pristine copper (111) substrate, surface Cu atom (bonded to H and 9 Cu; 0.1 Å above the adsorbate-free surface's top heavy atom; one of 3 alike) beside the adsorbed product of the step BH3 → BH2* + H*, at a coverage of 1.14/nm² by RPBE ΔSCF on r2SCAN+rVV10 geometries (remark: its lab check passed, but had no case like this; the product may have lower forms) => E_B(Cu 2p3/2) (E_F = 0, calibrated to one experimental line) 932.70 eV, copper 2p3/2 core-electron binding energy shift (ΔCEBE) from the same level in the substrate -0.11 eV